crystal	symmetry	method	result
In2Po4Ra	I422, no. 97	r2SCAN+rVV10	electrons per atom (filled shells, In 5s) 1.2; band centre from the valence band top (filled shells, In 5s) -5.32 eV; electrons per atom (filled shells, In 5p) 1.7; band centre from the valence band top (filled shells, In 5p) -4.11 eV; electrons per atom (filled shells, Po 6p) 4.5; band centre from the valence band top (filled shells, Po 6p) -1.76 eV
AsCl3N2Sr6	C2/m, no. 12	r2SCAN+rVV10	mean Bader basin volume (Sr) 19.5 Å³; mean Bader basin volume (As) 40.6 Å³; mean Bader basin volume (N) 23.3 Å³; mean Bader basin volume (Cl) 33.4 Å³
Be2Co3Si	P-3m1, no. 164	r2SCAN	volume 9.1 Å³/atom
Bi5In5La2	C2/m, no. 12	r2SCAN+rVV10	width of hyperbolic range 0.00 eV; mean interband ε2 from 800 to 2500 nm 59
Na2CaNpF8	I-4m2	r2SCAN+U	nearest neighbours (Np–F) 2.27 Å; nearest neighbours (Ca–F) 2.35 Å; nearest neighbours (Na–F) 2.40 Å
H6Li2O6Pb	P2_1/c, no. 14	r2SCAN shifted to the HSE06 gap	onset of direct absorption at 1 per μm 4.52 eV; calculated onset above band gap 0.33 eV; onset of direct absorption at 10 per μm 4.91 eV; direct absorption at 589 nm 0.00 per μm; efficiency of an ideal solar cell 0.5 μm thick by direct absorption 0.0 %
Ba2Au3GaSb4	P-4m2	r2SCAN+rVV10	mean Bader charge (Ba) 1.35 e; mean Bader charge (Au) -0.77 e; mean Bader charge (Ga) 0.07 e; mean Bader charge (Sb) -0.11 e
Co5Fe	C2/m, no. 12	r2SCAN	volume 11.1 Å³/atom
CsGa2O16P5	Pc, no. 7	r2SCAN shifted to the HSE06 gap	refractive index at 589 nm (at 18° from c) 1.59; refractive index at 589 nm (at 41° from a) 1.60; refractive index at 589 nm (along b) 1.60
ErFeO3	Pnma, no. 62	r2SCAN+U	nearest neighbours (Fe–O) 2.00 Å; nearest neighbours (Er–O) 2.20 Å
α-LiAlH4	P21/c	r2SCAN	distance to the next valence band 0.36 eV
PtRhW	I4mm, no. 107	r2SCAN	states at the Fermi level 0.70 per eV per atom
Br3H3NSc	P-1, no. 2	r2SCAN+rVV10	elastic constant (C44) 4.7 GPa; elastic constant (C55) 7.5 GPa; elastic constant (C66) 4.7 GPa; elastic constant (C14) -2.1 GPa; elastic constant (C15) -0.9 GPa; elastic constant (C16) 0.5 GPa
CuLaNiZn	R3m, no. 160	r2SCAN	electrons per atom (filled shells, La 5d) 2.5; band centre from the Fermi level (filled shells, La 5d) -2.34 eV; electrons per atom (filled shells, La 4f) 0.2; band centre from the Fermi level (filled shells, La 4f) -1.87 eV; electrons per atom (filled shells, Ni 3d) 9.0; band centre from the Fermi level (filled shells, Ni 3d) -1.77 eV
Ag3Mg2Zn2	C2/m, no. 12	r2SCAN	nearest neighbours (Zn–Zn) 2.56 Å; nearest neighbours (Ag–Zn) 2.63 Å; nearest neighbours (Mg–Ag) 2.81 Å
Cs2K2O6RbRe	C2/m, no. 12	r2SCAN	formation energy -1.79 eV/atom